Simulation summary

HSE06+D3 run on Hg3S2 in C2/c, monoclinic finished: net magnetic moment = 0.0 μB/atom
DFT (PBE) run on CrB-type CoTh finished: net magnetic moment = 0.0 μB/atom
r2SCAN meta-GGA run on Ni3Fe2Na in P6/mmm, hexagonal finished: net magnetic moment = 1.3 μB/atom
r2SCAN+U run on NbV3O6 in R32 (remark: the magnetic order is undecided) finished: net magnetic moment = 0.0 μB/atom